An O atom (bonded to Mo) of intact adsorbed MoO2Cl2 on pristine bixbyite-type In2O3(111) (coverage 0.56 per nm²) was studied in r2SCAN+rVV10 (remark: at best metastable, as a reacted form is lower), where its r(O-Mo) equals 1.67 angstrom and its Δz above the uppermost heavy atom of the adsorbate-free surface equals 2.1 angstrom.